DFT results

Q: What does HSE06 on r2SCAN geometries give for a 3C-SiC crystal (F-43m) with 1.5×10²¹ nitrogen atoms per cubic centimeter incorporated on 3.12% of its carbon sites (periodic array of neutral dopants, at the undoped r2SCAN lattice, no spin-orbit coupling) (remark: this method missed its lab check)?
A: The optical effective mass (undoped host with as many electrons in rigid bands) is 0.362 m_e and the unscreened plasma energy (undoped host with as many electrons in rigid bands) is 2.40 eV.

Q: What does detailed balance with unit sticking on r2SCAN+rVV10//rev-vdW-DF2 give for (CH₃)₃CNH₂ adsorbed on the Mo(111) surface (remark: the same calculation in rev-vdW-DF2 missed its lab check on binding energies)?
A: The log10 of the desorption rate constant in s⁻¹ (200 °C) is 1.3, the log10 of the desorption rate constant in s⁻¹ (300 °C) is 3.9 and the log10 of the desorption rate constant in s⁻¹ (400 °C) is 5.8.

Q: What does DFT (r2SCAN) give for an O atom (of a hydroxyl; neighbours Zn at 2.05 Å (which has 4 O), Zn at 2.23 Å (4 O), In at 2.29 Å (6 O), Zn at 2.44 Å (5 O); H at 0.972 Å; 0.97 Å from the defect) at interstitial H (charge +1; as a hydroxyl; nearest metals Zn at 2.4 Å, Zn at 2.6 Å, Zn at 2.6 Å, In at 2.7 Å and Zn at 2.8 Å) in amorphous In-Zn oxide (In:Zn = 1:2) (remark: not checked against measurements; a learned potential made the glass; without the cell's charged background, about 0.2 eV higher per unit of positive charge; with the core hole its sign may differ)?
A: The initial-state O 1s binding-energy shift (relative to its element's mean in the defect-free film) is 1.30 eV and the initial-state O 1s binding-energy shift (relative to the same atom without the defect) is 1.63 eV.

Q: What does r2SCAN-D4//ωB97X-D3(BJ) give for the gas-phase dissociative electron attachment e⁻ + HfCl2(NMe2) → HfCl2⁻ + NMe2 (remark: not checked against measurements)?
A: The thermochemical threshold energy at 0 K is 2.92 eV.

Task: estimate the DFT (r2SCAN) result for an In atom (bonded to 6 O; 3.38 Å from the defect) at an O vacancy holding one H (charge +1; as H on metal; the missing O was bonded to 1 In, 1 Ga and 2 Zn; nearest metals In at 1.9 Å, Zn at 2.0 Å, Zn at 2.1 Å, Ga at 2.2 Å and Ga at 3.6 Å) in amorphous In-Ga-Zn oxide (In:Ga:Zn = 2:1:1) (remark: such values missed their lab check, which had only other elements; a learned potential made the glass; the sign means little, as η is near 1).
Answer: quadrupole coupling C_Q of ¹¹⁵In 126 MHz and field-gradient asymmetry η 0.91

Q: What does LAK on r2SCAN geometries give for an O atom (bonded to 2 In and 2 Zn; to 1 In, 1 Ga and 1 Zn without the defect; 1.63 Å from the defect) at an O vacancy (charge +2; the missing O was bonded to 3 In and 1 Zn; nearest metals In at 2.1 Å, Zn at 2.2 Å, In at 2.4 Å, In at 2.9 Å and Ga at 3.0 Å) in InGaZnO₄ (amorphous) (remark: such values missed their lab check; a learned potential made the glass; the sign means little, as η is near 1)?
A: The quadrupole coupling C_Q of ¹⁷O is 2.50 MHz.

Task: estimate the hybrid DFT (HSE06) result for La-Mo co-doped m-HfO₂ (P21/c), 6.25 cat% La and 3.12 cat% Mo (stress-free, one quasi-random Hf29La2MoO64 cell) (remark: not checked against measurements).
Answer: mean optical permittivity 4.32

Q: What does dielectric-dependent range-separated hybrid r2SCAN give for Ir on Pt's site beside a vacancy of Se in free-standing monolayer 1T-PtSe2?
A: The most stable charge with Fermi level in mid gap is 0.00 e, the highest stable charge is 1 e and the lowest stable charge is -1 e.

Q: What does r2SCAN+rVV10 give for a free-standing (011) slab of polar orthorhombic (Pca21) ZrO₂ with 8 cation layers (polar axis c, with 2 × (OH⁻ added on the positive face and H⁺ added on the negative face) per 38 Å² cell) (remark: not checked against measurements)?
A: The energy of the crystal that it was cut from relative to the bulk monoclinic (P21/c) phase is 34.8 meV per cation.

Task: estimate the transition-state theory on optB88-vdW//r2SCAN+rVV10 result for the reaction Hf(NEtMe)4 → C12H31HfN4* + H* (by C-H scission; Hf(NEtMe)4 = tetrakis(ethylmethylamido)hafnium) at a full inhibitor layer of aniline (bound by aniline → C6H6N* + ½ H2; 2.0 per nm²), less one molecule per cell, on clean W(110) (1.48 nm² cell, gas at 10 Pa) (remark: not checked against measurements; an unconfirmed saddle; assumes that the H is carried off; with estimated vibrations).
Answer: log10 of the net rate per site in s⁻¹, ignoring competing reactions (150 °C) 4.1, log10 of the net rate per site in s⁻¹, ignoring competing reactions (250 °C) 4.1 and log10 of the net rate per site in s⁻¹, ignoring competing reactions (350 °C) 3.8

Task: estimate the hybrid DFT (HSE06) result for oxygen-vacancy–nitrogen complex near the interface of an amorphous Al₂O₃ film on amorphous InGaZnO₄ (6.4 Å into the amorphous InGaZnO4 from interface 1) (remark: one site in one model).
Answer: net spin moment (charge state 0) 1 μB, length of the N atom's shortest bond, to Zn (charge state 0) 2.07 Å, intrinsic atomic orbital (IAO) charge of the N atom (charge state 0) -0.94 e and largest Hirshfeld spin of one atom, on N (charge state 0) 0.64 μB

Task: estimate the r2SCAN+rVV10 result for initially bare monoclinic HfO2(-111), after adsorbing 10.7 HCl per nm² (1.31 nm² cell) (remark: a rebuilt layer, which a real surface needn't reach).
Answer: shift of the vacuum level from the unmodified surface (against the potential deep in the slab) 2.02 eV

Task: estimate the a collision-limit estimate on CCSD(T)//PBE0-D3(BJ) result for the gas-phase reaction TaF4(NHtBu) → TaF4 + NHtBu (remark: not checked against measurements).
Answer: log10 of an upper bound on the high-pressure rate constant in s⁻¹ (200 °C) -23.5, log10 of an upper bound on the high-pressure rate constant in s⁻¹ (300 °C) -15.8 and log10 of an upper bound on the high-pressure rate constant in s⁻¹ (400 °C) -10.5

Q: What does scalar-relativistic r2SCAN give for an isolated pair of neutral O and V atoms (lowest electronic state found, positive if the V end is positive)?
A: The dipole moment (0.125 Å apart) is -1.56 D, the dipole moment (0.15 Å apart) is -1.84 D, the dipole moment (0.2 Å apart) is -1.81 D, the dipole moment (0.25 Å apart) is -0.46 D, the dipole moment (0.3 Å apart) is 0.36 D and the dipole moment (0.35 Å apart) is 0.48 D.

Q: What does hybrid DFT (HSE06) give for Sn_Ga-H complex near the a-Al₂O₃/a-InGa₃Zn₂O₈ interface (6.3 Å into the amorphous InGa3Zn2O8 from interface 1) (remark: one site in one model)?
A: The net spin moment (charge state 0) is 0.00 μB.

Task: estimate the DFT (r2SCAN) result for interstitial Cl in zinc-blende BP (F-43m) (remark: the spin is unsure; a lower state may be missing).
Answer: unpaired electrons (charge +1) 0.0, unpaired electrons (charge 0) 1 and local moment on the Cl atom (charge 0, in its PAW sphere) 0.04 μB